First-principles data

- metal–ferroelectric–metal stack (P4mm BaTiO3 (001) film, NiAl (001) electrodes with Ni termination, short-circuited), 16 cation planes thick, ending in TiO2 below and BaO above, CsCl-type NiAl strained to fit the film, abrupt single-domain model, polarized toward the top interface, reached by spontaneous reversal from the opposite polarity, planes counted from the interface that the polarization points away from: r2SCAN+rVV10 (remark: not checked against measurements) mean net Bader charge on the cations of cation layer 13 2.29 e, mean net Bader charge on the cations of cation layer 14 1.56 e, mean net Bader charge on the cations of cation layer 15 2.27 e, mean net Bader charge on the cations of cation layer 16 1.48 e
- a shorted capacitor of tetragonal (P4mm) BaTiO3 (001) between SrO-ended SrRuO3(001) electrodes, 17 cation planes thick, ending in TiO2, cubic perovskite SrRuO3 strained to fit the film, abrupt single-domain model, with Al in place of all the outermost cations at its top interface, polarized toward the top interface, planes counted from the interface that the polarization points away from: r2SCAN+rVV10 (remark: not checked against measurements) mean net Bader charge on the cations of cation layer 13 2.29 e, mean net Bader charge on the cations of cation layer 14 1.56 e, mean net Bader charge on the cations of cation layer 15 2.29 e, mean net Bader charge on the cations of cation layer 16 1.55 e, mean net Bader charge on the cations of cation layer 17 2.52 e
- short-circuited Pt(001)/PbTiO3(001)/Pt(001) capacitor with a tetragonal P4mm film, 25 cation planes thick, ending in PbO, fcc Pt strained to fit the film, abrupt single-domain model, planes counted from the interface that the polarization points away from: r2SCAN+rVV10 (remark: not checked against measurements) mean net Bader charge on the cations of cation layer 13 1.43 e, mean net Bader charge on the cations of cation layer 14 2.29 e, mean net Bader charge on the cations of cation layer 15 1.43 e, mean net Bader charge on the cations of cation layer 16 2.29 e, mean net Bader charge on the cations of cation layer 17 1.43 e, mean net Bader charge on the cations of cation layer 18 2.29 e
- short-circuited V(001)/PbTiO3(001)/V(001) capacitor with a tetragonal P4mm film, 16 cation planes thick, ending in TiO2 below and PbO above, bcc V strained to fit the film, abrupt single-domain model, polarized away from the top interface, planes counted from the interface that the polarization points away from: r2SCAN+rVV10 (remark: not checked against measurements; the electrode is strained by up to 7.9%) mean net Bader charge on the cations of cation layer 13 1.42 e, mean net Bader charge on the cations of cation layer 14 2.26 e, mean net Bader charge on the cations of cation layer 15 1.43 e, mean net Bader charge on the cations of cation layer 16 1.75 e